When an orthorhombic RhCeAs(1 0 1) slab [Pnma, #62] (outermost layer As, subsurface Rh) is calculated with r²SCAN, the Ce magnetic moment (topmost sites, within atomic spheres) is 0.86 μ_B.

We ran r²SCAN on an orthorhombic InCo<sub>2</sub>Y(1 0 0) slab [Pmma, #51] (outermost layer a half layer of Co, subsurface YCoIn) and found that its Co magnetic moment (topmost sites, within atomic spheres) is 2.04 μ_B.

When the (100) surface of MgVRhIr [P4mm] (ending in half a plane of RhIr over MgV) is calculated with r²SCAN, the V magnetic moment (topmost sites, within atomic spheres) is 0.10 μ_B.

We ran r²SCAN on the (112) surface of NiPt3 [I4/mmm] (ending in NiPt3 over NiPt3) and found that its Ni magnetic moment (topmost sites, within atomic spheres) is 1.16 μ_B and its Pt magnetic moment (topmost sites, within atomic spheres) is 0.27 μ_B.

When a 1:2 ordered perovskite barium cobalt niobate(0001) slab (outermost layer a half layer of Co, subsurface BaO<sub>3</sub>) is calculated with r2SCAN+U, the Co magnetic moment (topmost sites, within atomic spheres) is 2.31 μ_B.

We ran r²SCAN on the (010) surface of Gd4Al4O11 [Pm] (ending in half a plane of Gd2O over 2 O) and found that its Gd magnetic moment (topmost sites, within atomic spheres) is 6.85 μ_B.

When the (10-1) surface of Co3Al2Si3 [P-1] (ending in CoAl over Si) is calculated with r²SCAN, the Co magnetic moment (topmost sites, within atomic spheres) is 0.02 μ_B.

We ran r²SCAN on a trigonal CoFe<sub>5</sub>(10-10) slab [P-3m1, #164] (outermost layer 2 Fe, subsurface FeCo) and found that its Fe magnetic moment (topmost sites, within atomic spheres) is 3.04 μ_B and its Co magnetic moment (topmost sites, within atomic spheres) is 1.96 μ_B.

When the (100) surface of Ba6Fe8S15 [I4/m] (ending in S over half a plane of Ba, 2 S and 2 Fe) is calculated with r²SCAN, the Fe magnetic moment (topmost sites, within atomic spheres) is 3.31 μ_B.

We ran r²SCAN on a monoclinic RuMn<sub>3</sub>Sc<sub>2</sub>(2 0 -1) slab [C2/m, #12] (outermost layer a half layer of Mn, subsurface Sc) and found that its Mn magnetic moment (topmost sites, within atomic spheres) is 4.02 μ_B.

We ran r2SCAN+U on a monoclinic V<sub>7</sub>Ba<sub>8</sub>O<sub>22</sub>(0 0 1) slab [C2/m, #12] (outermost layer Ba, subsurface O) (remark: The ionisation energy lies outside the usual range, so it may be wrong) and found that its V magnetic moment (topmost sites, within atomic spheres) is 0.00 μ_B.

We ran r2SCAN+rVV10 on the (101) surface of CaMnSb2 [P4/nmm] (ending in Sb over MnSb) and found that its Mn magnetic moment (topmost sites, within atomic spheres) is 4.13 μ_B.

We ran r²SCAN on a tetragonal Al<sub>4</sub>NiFe<sub>3</sub>(1 0 4) slab [P4/mmm, #123] (outermost layer Al4NiFe3, subsurface Al4NiFe3) and found that its Fe magnetic moment (topmost sites, within atomic spheres) is 2.67 μ_B.

We ran r2SCAN+rVV10 on an orthorhombic MnSmCsSe<sub>3</sub>(0 1 0) slab [Cmcm, #63] (outermost layer Cs, subsurface 2 Se) (remark: 4f moments left out) and found that its Mn magnetic moment (topmost sites, within atomic spheres) is 4.12 μ_B.

When a tetragonal Ga<sub>8</sub>FeY<sub>2</sub>(1 0 1) slab [P4/mmm, #123] (outermost layer a half layer of Ga, subsurface Ga and Y) is calculated with r²SCAN, the Fe magnetic moment (topmost sites, within atomic spheres) is 2.35 μ_B.

We ran r2SCAN+rVV10 on a monoclinic manganese phosphorus trisulfide(0 0 1) slab [C2/m, #12] (outermost layer 3 S, subsurface P) and found that its Mn magnetic moment (topmost sites, within atomic spheres) is 4.34 μ_B.

We ran r2SCAN+U on the (100) surface of Fe(SeO3)F [P21/c] (ending in O over Se) and found that its Fe magnetic moment (topmost sites, within atomic spheres) is 3.85 μ_B.

When a monoclinic AgCaGe<sub>2</sub>O<sub>6</sub>(1 1 0) slab [C2/c, #15] (outermost layer O, subsurface Ca) is calculated with r²SCAN, the Ag magnetic moment (topmost sites, within atomic spheres) is 0.42 μ_B.

We ran r²SCAN on a cubic ScGd<sub>3</sub>O(1 1 0) slab [Pm-3m, #221] (outermost layer a half layer of GdScO, subsurface 2 Gd) and found that its Sc magnetic moment (topmost sites, within atomic spheres) is 0.53 μ_B and its Gd magnetic moment (topmost sites, within atomic spheres) is 7.00 μ_B.

We ran r²SCAN on a monoclinic CoFe<sub>5</sub>Ge<sub>6</sub>(1 0 0) slab [P2/m, #10] (outermost layer 0.5 Ge (out of FeGe<sub>3</sub>), subsurface a half layer of FeCo, FeGe<sub>2.5</sub> (out of FeGe<sub>3</sub>) and 2 Fe) and found that its Fe magnetic moment (topmost sites, within atomic spheres) is 2.47 μ_B and its Co magnetic moment (topmost sites, within atomic spheres) is 1.12 μ_B.

When a trigonal Al<sub>2</sub>EuGe<sub>2</sub>(0001) slab [P-3m1, #164] (outermost layer a half layer of Eu, subsurface Ge) is calculated with r²SCAN, the Eu magnetic moment (topmost sites, within atomic spheres) is 6.87 μ_B.

We ran r2SCAN+U on a triclinic LiMo<sub>3</sub>O<sub>16</sub>P<sub>3</sub>(0 1 0) slab [P-1, #2] (outermost layer 2 O (out of 3 O), subsurface O, O (out of 3 O) and 2 P) and found that its Mo magnetic moment (topmost sites, within atomic spheres) is 0.01 μ_B.

When a Heusler SnFeRu<sub>2</sub>(1 1 0) slab (outermost layer SnFeRu2, subsurface SnFeRu2) is calculated with r²SCAN, the Fe magnetic moment (topmost sites, within atomic spheres) is 3.30 μ_B and the Ru magnetic moment (topmost sites, within atomic spheres) is 0.82 μ_B.

We ran r²SCAN on a tetragonal Pd<sub>2</sub>EuSi<sub>2</sub>(1 0 3) slab [I4/mmm, #139] (outermost layer Pd, subsurface Si) and found that its Eu magnetic moment (topmost sites, within atomic spheres) is 6.82 μ_B.